| crystal | symmetry | system | functional | remark | result |
|---|---|---|---|---|---|
| strontium copper manganese germanide SrCuMnGe$_2$ | I$\bar{4}$m2, #119 | uniaxial strain ε = +3% along [001] | HSEsol | - | total magnetic moment per atom 0.8 μ_B/atom |
| yttrium scandium indium phosphide YSc$_2$InP | P4/mmm, #123 | - | HSE | - | theoretical energy gap 0.0 eV |
| VRe intermetallic | R$\bar{3}$m, #166 | - | PBEsol+DMFT | - | max. long-lived d moment (PM state) 0.151 Bohr magnetons; maximum equal-time d-shell moment 1.776 Bohr magnetons; QP mass enhancement 1.145 |
| LiIn2S3I | Cm | on the lattice of LiIn2Se3I | rSCAN | doubtful | hole effective mass (harmonic mean over directions) 1.160 m_e |
| Ac2SiI2 | P-3m1 | -1% biaxial strain in the (0001) plane | rev-vdW-DF2 | doubtful: the gap is so narrow that the bands may be inverted | conduction-band effective mass 0.25 m_e |
| Fe$_5$Cd intermetallic | Cmmm, #65 | - | vdW-DF-cx | - | total magnetic moment per atom 2.0 μ_B/atom |
| Sn2Ge3SSe4 | R3m | -1.2% biaxial strain in the (10-10) plane | MACE-MPA-0 (machine-learned potential) | - | atomic volume 24 Å³ per atom |
| AuAlSiSe$_4$ | I$\bar{4}$, #82 | - | GGA-PBEsol | - | formation enthalpy -0.4 eV atom⁻¹ |
| CoAl$_2$ intermetallic | Fddd, #70 | - | BEEF-vdW | doubtful: it includes the strain energy of another functional's geometry | formation enthalpy -0.4 eV atom⁻¹ |
| InAl$_6$BN$_8$ | P3m1, #156 | - | GGA-PBEsol | - | lowest q = 0 optical phonon frequency ν$_{opt}$ (minus sign if imaginary) 62.75 cm^-1; relative permittivity ε$_r$ (electronic contribution, averaged over directions) 5.137; long-wavelength refractive index n$_∞$ averaged over polarisation directions 2.267 |
| RbYIn2Br6 | R3 | -1.6% biaxial strain in the (10-10) plane | HSE | - | atomic volume 41 Å³ per atom |
| chromium titanium hafnium nitride Cr$_2$Ti$_3$Hf$_2$N$_7$ | R3m, #160 | - | r2SCAN+rVV10 | - | atomic volume 10 Å³ per atom |
| LaBiO3 | P-3m1 | on the lattice of YBiO3 | r²SCAN | - | hole effective mass (harmonic mean over directions) 2.511 m_e |
| TaIrCo$_4$ intermetallic | F$\bar{4}$3m, #216 | - | r²SCAN | doubtful | lowest q = 0 optical phonon frequency ν$_{opt}$ (minus sign if imaginary) 116.7 cm^-1 |
| barium gallium niobium oxide Ba$_2$GaNbO$_6$ | P4/mmm, #123 | uniaxial strain ε = -2.4% along [100] | HSE | without LO-TO splitting | ω$_{max}$(Γ) 694 cm^-1 |
| Pd$_4$Co$_3$Sn$_2$ intermetallic | C2/m, #12 | - | PET-OMat-S (machine-learned potential) | - | lowest q = 0 optical phonon frequency ν$_{opt}$ (minus sign if imaginary) 61.15 cm^-1 |